Calculated properties

crystal & space group & system & method & result \\
\hline
Ag2BiPO6 & C2/m & - & PBEsol & formation energy -1.1 eV per atom \\
rhombohedral La$_{2}$Rh & R-3m & - & PBEsol & density of states within about 0.2 eV of the Fermi level 1.048 states/eV per atom; mean Fermi velocity 3.754 10⁵ m/s \\
tetragonal La$_{2}$NiGa$_{10}$ & I4/mmm & +3% biaxial strain in the (100) plane & WC & density of states within about 0.4 eV of the Fermi level 0.296 states/eV per atom \\
monoclinic XeC$_{2}$O$_{4}$F$_{2}$ & C2/m & - & r2SCAN+D3(BJ) & lowest optical phonon at the zone centre (negative if imaginary) 58.76 cm⁻¹; mean electronic relative permittivity 2.133; long-wavelength refractive index (mean over directions) 1.460 \\